Computed values

PBE+D3(BJ) predicts that Pd<sub>3</sub>Bi<sub>2</sub>AlI<sub>2</sub> (I-4m2) (at 4.5 GPa) has an average DOS within approximately ±0.2 eV of the Fermi level of 0.339 states/eV per atom.
MS2 gives WTiS<sub>3</sub>Te (P3m1) (remark: doubtful: it includes the strain energy of another functional's geometry) an enthalpy of formation of -0.74 eV per atom.
SCAN predicts that 3C-silicon carbide (F-43m) (-1% uniaxial strain along [001]) has a lowest ω<sub>opt</sub>(Γ) (< 0 if imaginary) of 791.1 cm⁻¹.
PET-OMat-S (machine-learned potential) gives tetragonal perovskite SRO (I4/mcm) (-1.5% biaxial strain in the (001) plane) an E<sub>strained</sub> − E<sub>unstrained</sub> of 4.288 meV/atom and an average in-plane normal stress (+ tensile, − compressive) of -3.661 GPa.